transition-state theory on r2SCAN+rVV10 predicts that a single Cr adatom at a close-packed step of Ag(100) (remark: this method missed its lab check on barriers) has a rate per path of hopping along the step's foot (25 °C) of 4e+07 s⁻¹, a rate per path of hopping along the step's foot (100 °C) of 3.9e+08 s⁻¹, a rate per path of hopping along the step's foot (250 °C) of 5.2e+09 s⁻¹ and a rate per path of hopping along the step's foot (400 °C) of 2.2e+10 s⁻¹. transition-state theory on PBEsol with r2SCAN+rVV10's prefactor predicts that a single Zr adatom at a B step (with a triangular microfacet) of Al(111) (remark: the same calculation in r2SCAN+rVV10 missed its lab check on barriers; the search for paths was incomplete; a lower site may have been missed; the adatom is metastable, as it's lower once it enters or rearranges the surface; a saddle lies slightly off the traced path; the prefactor is assumed, and may be tenfold off; only a scale, as the barrier is under 3 kT) has a rate per path of hopping along the step's foot (400 °C) of 1.8e+11 s⁻¹. transition-state theory on r2SCAN+rVV10 predicts that a lone Rh adatom at a square-microfaceted A step on Au(111) (remark: this method missed its lab check on barriers; the adatom is metastable, as it's lower once it enters or rearranges the surface) has a rate per path of hopping along the step's foot (25 °C) of 19 s⁻¹, a rate per path of hopping along the step's foot (100 °C) of 3600 s⁻¹, a rate per path of hopping along the step's foot (250 °C) of 1.4e+06 s⁻¹ and a rate per path of hopping along the step's foot (400 °C) of 3.8e+07 s⁻¹. transition-state theory on PBEsol gives a single Ir atom adsorbed at the B step edge (triangular microfacet) of Zr(0001) (remark: the same calculation in r2SCAN+rVV10 missed its lab check on barriers) a rate per path of hopping along the step's foot (25 °C) of 6.8e+10 s⁻¹. transition-state theory on PBEsol predicts that a lone Ir adatom at a square-microfaceted A step on Pt(111) (remark: the same calculation in r2SCAN+rVV10 missed its lab check on barriers; functionals disagree on its spin) has a rate per path of hopping along the step's foot (25 °C) of 5.5e-07 s⁻¹, a rate per path of hopping along the step's foot (100 °C) of 0.0033 s⁻¹, a rate per path of hopping along the step's foot (250 °C) of 67 s⁻¹ and a rate per path of hopping along the step's foot (400 °C) of 16000 s⁻¹. transition-state theory on r2SCAN+rVV10 gives a single Mg atom adsorbed at the B step edge (triangular microfacet) of Zn(0001) (remark: this method missed its lab check on barriers; only a scale, as the barrier is under 3 kT) a rate per path of hopping along the step's foot (400 °C) of 1.7e+11 s⁻¹. transition-state theory on RPBE with PBEsol's prefactor predicts that a single Zn adatom at a close-packed step of Nb(110) (remark: the same calculation in r2SCAN+rVV10 missed its lab check on barriers; the slab's magnetism may be an artefact) has a rate per path of hopping along the step's foot (25 °C) of 7.5e+08 s⁻¹, a rate per path of hopping along the step's foot (100 °C) of 3.7e+09 s⁻¹, a rate per path of hopping along the step's foot (250 °C) of 2.3e+10 s⁻¹ and a rate per path of hopping along the step's foot (400 °C) of 6.5e+10 s⁻¹. transition-state theory on RPBE with r2SCAN+rVV10's prefactor gives a single Mn adatom at a close-packed step of Ir(100) (remark: the same calculation in r2SCAN+rVV10 missed its lab check on barriers) a rate per path of hopping along the step's foot (25 °C) of 3700 s⁻¹, a rate per path of hopping along the step's foot (100 °C) of 250000 s⁻¹, a rate per path of hopping along the step's foot (250 °C) of 3e+07 s⁻¹ and a rate per path of hopping along the step's foot (400 °C) of 4.2e+08 s⁻¹. transition-state theory on PBEsol gives a lone Ti adatom at a square-microfaceted A step on Pd(111) (remark: the same calculation in r2SCAN+rVV10 missed its lab check on barriers; the adatom is metastable, as it's lower once it enters or rearranges the surface) a rate per path of hopping along the step's foot (25 °C) of 24 s⁻¹, a rate per path of hopping along the step's foot (100 °C) of 4500 s⁻¹, a rate per path of hopping along the step's foot (250 °C) of 1.8e+06 s⁻¹ and a rate per path of hopping along the step's foot (400 °C) of 4.9e+07 s⁻¹.